With r2SCAN+rVV10, we obtain for BaAg2SnSe2S2 (space group C2) an average frequency weighted by the Ag partial VDOS of 74 cm^-1, an average frequency weighted by the Ba partial VDOS of 77 cm^-1, an average frequency weighted by the Sn partial VDOS of 146 cm^-1, an average frequency weighted by the Se partial VDOS of 134 cm^-1 and an average frequency weighted by the S partial VDOS of 221 cm^-1.

With r2SCAN+U+rVV10 and HSE06, we obtain for MoOF (space group P3m1) a C11 of 293 GPa, a C12 of 76.7 GPa, a C13 of 33.8 GPa, a C33 of 41.6 GPa, a C44 of 20.5 GPa and a C14 of -14.6 GPa.

Calculations on SmCrTeO6 (space group P-31c) with r2SCAN+U yield an rms vibrational amplitude of oxygen in the c direction at 298 K of 0.082 angstrom and an rms vibrational amplitude of oxygen in a direction perpendicular to c at 298 K of 0.077 angstrom.

Calculations on CsLi2(OH)3 (space group P21/m) with r²SCAN yield a cell volume per atom of 11.3 A^3/atom.